Calculated properties

Q: What does PBEsol give for ZrTaZn$_{4}$ [F-43m]?
A: The lowest ω$_{opt}$(Γ) (< 0 if imaginary) is 96.54 cm^-1.

Task: estimate the PET-OMAD-S (machine-learned potential) result for Cd2AsBr [I-42d].
Answer: lowest ω$_{opt}$(Γ) (< 0 if imaginary) 27.01 cm^-1

Task: estimate the r2SCAN result for ordered Sn$_{0.0625}$Ge$_{0.75}$Si$_{0.1875}$ [P3m1] (-3% biaxial strain in the (0001) plane).
Answer: lowest ω$_{opt}$(Γ) (< 0 if imaginary) 32.77 cm^-1

Task: estimate the SevenNet-l3i5 (machine-learned potential) result for Ba$_{2}$CaRuSe$_{6}$ [I4/m].
Answer: lowest ω$_{opt}$(Γ) (< 0 if imaginary) -71.80 cm^-1